First-principles data

[DFT (LDA)] CsH2NaPd (I4mm, no. 107): E_f = -0.2 eV per atom